r2SCAN molecular dynamics gives the recoil ejection of SiCl from the surface of Si(111), with one Cl on each top Si atom (kick along the outward normal to the group SiCl as a whole, which has 3 Si-Si bonds to the surface and whose Si lies 2.06 Å below the highest atom, 1.15 nm² cell at 0 K, one trajectory after a recoil of 8.435 eV) a F_restoring on SiCl at t = 10.17 fs of 3.18 eV/Å, a F_restoring on SiCl at t = 21.46 fs of 4.51 eV/Å, a F_restoring on SiCl at t = 36.68 fs of 3.79 eV/Å, a F_restoring on SiCl at t = 53.64 fs of 1.86 eV/Å, a F_restoring on SiCl at t = 78.43 fs of 1.09 eV/Å and a F_restoring on SiCl at t = 106.38 fs of 0.56 eV/Å.